Simulation summary

TiNi3Si8 in R-3m, Ge substituting for Si (site 1 of 4), 4.17% Ge by r²SCAN => lattice parameter along the a axis 3.730 angstrom, c-axis length 41.63 angstrom, average bond length at the dopant site (10 nearest neighbors) 2.568 angstrom, relative change in mean atomic volume 0.920 %
Cu2CdSnS3Se in Cm, Al substituting for Sn, 1 in 4 by PET-OMat-S+D3(BJ) (machine-learned potential) => substitutional energy -1.5 eV
SnGeSi₂O₈ in P4̄, tetragonal, point defect N_O (next to 1 Si), 1 in 16 by DSH (remark: doubtful) => calculated largest energy gap near the Fermi level 6.329 eV
RbLiSe (rubidium lithium selenide) in P4/nmm, tetragonal, (100) face, 16.0 Å film by PBEsol => average nearest-neighbor distance 2.830 angstrom, distance between the top and bottom atomic planes of the slab 13.99 angstrom, closest atom–atom distance 2.495 angstrom
alpha-As₂Se₃, point defect I_Se (site 2 of 3), 1 in 24 by HSE06+D3(BJ) (remark: doubtful) => calculated largest energy gap near the Fermi level 0.932 eV; vs experiment: undoped As2Se3 (monoclinic, P21/c): optical gap 2.0 eV (single crystal, 10 K, direct-transition fit to absorption edge)
intermetallic WRu₃Al₂, slab model of the (110) surface, about 8 Å thick ({110} on the underlying cubic axes), with Ni for the outermost Al by r²SCAN => calculated band gap 0.0 eV
CsCd4P3 in P4/mmm, neutral H interstitial, 32-atom cell by r²SCAN => maximum host-atom displacement Δr_max 0.420 angstrom
HgZn₂S₃ (mercury zinc sulfide) in P3m1, trigonal, (112̄0) face, 5.8 Å film by LDA => electron affinity χ 3.8 eV
LaAt₃, two-dimensional crystal by HISS => ionization potential (IP) 6.4 eV
intermetallic Ba₅Sr₅Mg₂ in C2/m, monoclinic by vdW-DF3-opt1 => density of states within about 0.4 eV of the Fermi energy 1.462 states/eV per atom
Pt₃SnS₄Se₄ in Cm, monoclinic, neutral point defect S_Pt (next to 3 S and 3 Se), 36-atom cell, from the pure elements by rVV10 (remark: doubtful) => defect formation energy 1.9 eV
Bi₂Ge₂O₇ (110) surface in C2/m, monoclinic, 17.0 Å film by HSE12 => calculated smallest valence-to-conduction band gap at the same k-point 3.791 eV
CaLa₃Te₄ (calcium lanthanum telluride) in P6₃/mmc, hexagonal by PBEsol => density of states within about 0.4 eV of the Fermi energy 0.580 states/eV per atom, Voigt–Reuss–Hill shear modulus 20.16 GPa, Young's modulus (Voigt–Reuss–Hill average) 53.75 GPa, elastic constant C11 69.97 GPa, elastic constant C12 39.40 GPa, elastic constant C13 48.11 GPa
Zn₁₂Si₅GeO₂₄ in P1, triclinic by r²SCAN => V/N 13 Å³/atom
GeSbTe₃, point defect As_Ge in a sheet, 25% As by LDA (remark: doubtful) => density of states within about 0.4 eV of the Fermi energy 0.420 states/eV per atom
SnHgSe2 in R3m, sheet, 1 layer by LDA (remark: doubtful: it includes the strain energy of another functional's geometry) => formation enthalpy -0.1 eV atom⁻¹
Sn₂AuAgSc₂S₈ in Imm2, orthorhombic by TPSSh => mixing enthalpy with respect to Imma ScAgSnS₄ and Imma ScAuSnS₄ 0.066 meV atom⁻¹
intermetallic Y₃ScAg₂ (110) surface in P4/mmm, tetragonal, 7.5 Å film by HSE06 => calculated band gap 0.0 eV
HfZrO4 in I41md by DD-RSH-CAM => calculated largest energy gap near the Fermi level 7.117 eV, calculated E_gap (HOMO-LUMO) 7.117 eV
Hg₂SSe in I4̄2d, tetragonal, neutral point defect v_Hg, 32-atom cell by PBEsol => calculated E_gap (HOMO-LUMO) 0.000 eV
Sr₂Ir₃O₈ (strontium iridium oxide) in C2/m, monoclinic, point defect S_O (site 3 of 3), 1 in 16 by r²SCAN => lattice parameter along the a axis 11.54 angstrom, unit-cell edge length b 6.367 angstrom, c-axis length 5.475 angstrom, average bond length at the dopant site (2 nearest neighbors) 2.268 angstrom, relative change in mean atomic volume 2.648 %
TaVRh6 in P4/mmm, neutral V-on-Ta antisite, 32-atom cell by r²SCAN => density of states within about 0.4 eV of the Fermi energy 0.626 states/eV per atom
W₂Ta₂S₇Te in P1, triclinic, neutral point defect v_S (site 2 of 7), 24-atom cell by HSE06+D3(BJ) => density of states within about 0.4 eV of the Fermi energy 0.307 states/eV per atom
Cu₄GaP₁₀ (copper gallium phosphide) in R3m, rhombohedral, point defect Ag_Cu (6-fold site), 1 in 8 by r²SCAN => substitutional energy 0.2 eV